Task: estimate the PBE+D3(BJ) result for In2PAs (space group P3m1) (remark: doubtful: it includes the strain energy of another functional's geometry).
Answer: formation energy -0.16 eV per atom

Task: estimate the PET-OMAD-S (machine-learned potential) result for WMo3Te5Se3 (space group Pm) (remark: doubtful: it includes the strain energy of another functional's geometry).
Answer: formation energy -0.37 eV per atom